Within DFT (r2SCAN), Ni₂Ti [P6₃/mmc, No. 194] is found to have a length of lattice vector a of 4.701 Å, a c lattice constant of 7.667 Å, a crystallographic density Dx of 7.482 g cm⁻³, an avg. NN distance rNN of 2.471 Å and a closest atom–atom distance of 2.331 Å.

an AuSrP(112̄0) slab [P6̄m2, No. 187] (t_film = 6.4 Å) was studied in DFT (PBEsol), where its density of states N(E) averaged over approximately EF ± 0.2 eV equals 0.160 states/eV per atom.

A neutral La vacancy in LaNiAl4Ge2 [R-3m] (32-atom cell, from the pure elements) was studied in r2SCAN+rVV10, where its formation energy E_f equals 4.42 eV.

a CdPb₂Se₂Te(010) slab [Immm, No. 71] (t_film = 6.1 Å) was studied in r2SCAN+rVV10+SOC, where its calculated Eg^dir equals 0.793 eV.